Computed values

Compound; Space group; Theory; Result; experimental value
In4Sn3O12; P-1; DFT-r2SCAN; bulk elastic modulus 183 GPa; -
KCuHg(CN)3; R-3m; r2SCAN+rVV10; volume per atom 17.8 Å^3/atom; -
ZrSnF6; R-3; DFT-r2SCAN; "D_calc 3.30 g/cm³; energy relative to competing phases 82 meV per atom; atomisation energy per atom 5.13 eV/atom"; ZrSnF6 (phase not stated): density = 4.21 g/cm³ (298 K)
Na2VTeO6; Ima2; DFT-r2SCAN; theoretical bandgap energy 1.24 eV; -